DFT results

We ran r²SCAN, from the optical spectrum on Ti3Hf2C4 [C2/m] and found that its plasma energy of the free electrons is 3.53 eV. When Ta2La3N6 [I4/mmm] is calculated with optB86b-vdW, the density is 8.64 g/cm³, the energy above competing phases is -131 meV/atom and the states at Fermi level is 0.20 per eV per atom. When RbSrNb2O6 [P4/mmm] is calculated with r2SCAN meta-GGA, the bulk modulus is 192 GPa. When SnNi2Tm2 [P4/mbm] is calculated with r2SCAN meta-GGA, the density is 10.13 g/cm³, the energy above competing phases is 18 meV/atom and the states at Fermi level is 0.54 per eV per atom. When Al11InO17 [P6_3/mmc] is calculated with Boltzmann equation in r²SCAN, the share of the lattice thermal conductivity that is tunnelling between modes at 300 K by the Boltzmann equation in r2SCAN is 13.78 % and the mean width of the phonons, as a share of their frequency, at 300 K by the Boltzmann equation in r2SCAN is 1.56 %. When ZrNF [P2_1/c] is calculated with r2SCAN meta-GGA, the static dielectric constant is 21.0. When ordered PbTe0.5S0.5 [R-3m] (wavelength: 248) is calculated with HSE06 hybrid DFT, the refractive index at 248 nm on HSE06's bands is 1.17 and the birefringence at 248 nm on HSE06's bands is 0.168. When LaRbS4 [P4/nbm] is calculated with perturbation theory (r²SCAN), the electronic permittivity, as AMSET was given it is 5.0. We ran Boltzmann equation in r²SCAN on wurtzite AlN [P6_3mc] and found that its share of the lattice thermal conductivity that is tunnelling between modes at 300 K by the Boltzmann equation in r2SCAN is 0.03 %, its ratio of the best direction's lattice thermal conductivity to the worst's at 300 K by the Boltzmann equation in r2SCAN is 1.12, its lattice thermal conductivity in r2SCAN at 300 K in the worst direction is 311.6 W/(m K), its mean width of the phonons, as a share of their frequency, at 300 K by the Boltzmann equation in r2SCAN is 0.19 % and its mean lattice thermal conductivity at 300 K by the Boltzmann equation in r2SCAN is 336.94 W/(m K). In experiments on it, the thermal conductivity is 180 W/(m K) (wurtzite, ceramic). When ZrAsTe [Immm] is calculated with r²SCAN+rVV10, the net magnetic moment is 0.00 μB/atom. When the BeCdS2(102) surface [I-42d] is calculated with r2SCAN meta-GGA, the surface energy is 0.52 J/m2. When WPr2C2 [P4_2/mnm] is calculated with r2SCAN meta-GGA, the width of the hyperbolic range of photon energy is 0.00 eV, the chroma C* is 4, the lightness L* is 72.9, the redness a* is 3, the yellowness b* is 3 and the least plasma energy over polarisations is 1.48 eV. When ScNdSb [I4/mmm] is calculated with r2SCAN meta-GGA, the width of the hyperbolic range of photon energy is 0.00 eV, the chroma C* is 7, the lightness L* is 67, the redness a* is 2, the yellowness b* is -6 and the least plasma energy over polarisations is 1.10 eV. When AlSiP3 [Pnma] is calculated with time-dependent LDA, the main peak of electron energy loss by TDDFT is 18.6 eV. When TaCo4Ga3 [I4/mmm] is calculated with r2SCAN meta-GGA, the formation energy is -0.27 eV/atom. We ran HSE06 hybrid DFT on Al2PbO4 [Ama2] and found that its net magnetic moment is 0.00 μB/atom. We ran r²SCAN+rVV10 on Ba2VBr6 [P21/c] and found that its density is 4.73 g/cm³, its energy above competing phases is 7 meV/atom and its cohesive energy is 4.16 eV/atom. When CaFeOSe [Pnma] is calculated with r²SCANh, the volume is 18.9 Å³/atom. When Ca3AuN [Pm-3m] is calculated with r2SCAN meta-GGA, the width of the hyperbolic range of photon energy is 0.00 eV, the chroma C* is 29, the lightness L* is 45, the redness a* is 15, the yellowness b* is -25 and the least plasma energy over polarisations is 3.50 eV. We ran HSE06 hybrid DFT on Zn3LiKO4 [Cm] and found that its calculated least direct gap is 3.35 eV. We ran HSE06 with independent particles, at long wavelengths on wurtz-stannite CdCu2SiS4 and found that its long-wave birefringence by independent particles on HSE06's bands is 0.041 and its long-wave refractive index by independent particles on HSE06's bands is 2.40. When BaPd4Ag8 [I4/mmm] is calculated with r2SCAN meta-GGA, the volume is 18.7 Å³/atom. When TbTeBr [Pmmn] is calculated with HSE06 hybrid DFT (remark: 4f levels left out), the calculated least direct gap is 2.19 eV. When IrMgY4 [F-43m] is calculated with r2SCAN meta-GGA, the volume is 27.3 Å³/atom. We ran r²SCAN+rVV10 on the LaBa3O4(01-18) surface [R-3m] and found that its work function is 2.54 eV. We ran r2SCAN meta-GGA on MoTa4As4 [I4/m] and found that its shear modulus is 81 GPa and its Young's modulus is 204 GPa. When AlLiTe2 [I-42d] is calculated with HSE06 hybrid DFT, the lattice thermal conductivity in its best direction at 300 K by the Boltzmann equation in HSE06 is 8.74 W/(m K). When delafossite CrCuO2 is calculated with r²SCAN+U, the free path beyond which half of the heat is carried at 300 K by the Boltzmann equation in r2SCAN+U is 108.3 nm and the share of the heat-carrying phonons' scattering that is by four-phonon collisions at 300 K by the Boltzmann equation in r2SCAN+U is 17.4 %. We ran r2SCAN meta-GGA on γ-ZrH [P4_2/mmc] and found that its width of the hyperbolic range of photon energy is 0.00 eV, its chroma C* is 2, its lightness L* is 74, its redness a* is 2, its yellowness b* is 0.0 and its least plasma energy over polarisations is 3.19 eV. When In2C3N6 [R-3c] is calculated with Boltzmann equation in r²SCAN, the share of the lattice thermal conductivity that is tunnelling between modes at 300 K by the Boltzmann equation in r2SCAN is 9.41 %, the ratio of the best direction's lattice thermal conductivity to the worst's at 300 K by the Boltzmann equation in r2SCAN is 1.90, the lattice thermal conductivity in its worst direction at 300 K by the Boltzmann equation in r2SCAN is 3.48 W/(m K), the mean width of the phonons, as a share of their frequency, at 300 K by the Boltzmann equation in r2SCAN is 2.60 % and the mean lattice thermal conductivity in r2SCAN at 300 K is 4.53 W/(m K). When Dy3Se2 [R-3m] is calculated with r²SCAN+rVV10, the width of the hyperbolic range of photon energy is 0.00 eV, the chroma C* is 19, the lightness L* is 74, the redness a* is 3, the yellowness b* is 19 and the least plasma energy over polarisations is 2.78 eV. When ordered Sc0.25Al0.75N [Cm] (temperature: 300, mass of: Al, mass: 69.7) is calculated with Boltzmann equation in r²SCAN, with Al's mass set to 69.7, the mean lattice thermal conductivity at 300 K by the Boltzmann equation in r2SCAN, with one element's mass changed is 72.55 W/(m K), the lattice thermal conductivity in its best direction at 300 K by the Boltzmann equation in r2SCAN, with one element's mass changed is 90.71 W/(m K), the lattice thermal conductivity in its worst direction at 300 K by the Boltzmann equation in r2SCAN, with one element's mass changed is 58.44 W/(m K), the ratio of the best direction's lattice thermal conductivity to the worst's at 300 K by the Boltzmann equation in r2SCAN, with one element's mass changed is 1.55, the mean lattice thermal conductivity with one isotope of each element at 300 K by the Boltzmann equation in r2SCAN, with one element's mass changed is 72.57 W/(m K) and the mean width of the phonons, as a share of their frequency, at 300 K by the Boltzmann equation in r2SCAN, with one element's mass changed is 0.40 %.